DFT results

Gd₃AsO₇ [C222₁, No. 20] (at the lattice parameters of Gd₃NbO₇) was studied in DFT (PBEsol), where its net magnetic moment equals 1.91 μB per atom.

CuNi5Zn2 [I4/mmm] was studied in DFT (PBEsol), where its net magnetic moment equals 0.13 μB per atom.

Within DFT (PBEsol), L12 Pd₃V ((001) biaxial strain, ε = -0.5%) is found to have a net magnetic moment of 0.31 μB per atom.

Within DFT (r2SCAN), IrCeGe₃ [I4mm, No. 107] is found to have a net magnetic moment of 0.14 μB per atom.

PbFe₅ [Cmmm, No. 65] was studied in DFT (PBEsol), where its net magnetic moment equals 1.97 μB per atom.

Within DFT (PBEsol), Mo₂MnMgO₈ [P2, No. 3] (biaxially strained by +1% in the (010) plane, cell otherwise fixed) is found to have a net magnetic moment of 0.42 μB per atom.

Co₅VMo₄ [P4/mmm, No. 123] (at the lattice parameters of Nb₄VCo₅) was studied in DFT (PBEsol) (remark: doubtful), where its net magnetic moment equals 0.19 μB per atom.

Fe2Co3 [R-3m] was studied in DFT (r2SCAN), where its net magnetic moment equals 2.26 μB per atom.

Within SCAN+rVV10, Bi₂Mn₆P [P6̄2m, No. 189] is found to have a net magnetic moment of 2.33 μB per atom.

Within hybrid DFT (HSE06), Cs2NiRhS4 [P2/c] (-2% uniaxial strain along [010]) is found to have a net magnetic moment of 0.12 μB per atom.

Within DFT (PBEsol), Ir₂Co₄TaTi [Pmm2, No. 25] is found to have a net magnetic moment of 0.09 μB per atom.

Within MVS, CoFe₃Ta₂ [R3̄m, No. 166] (moments aligned ↑↑↓) is found to have a net magnetic moment of 0.32 μB per atom.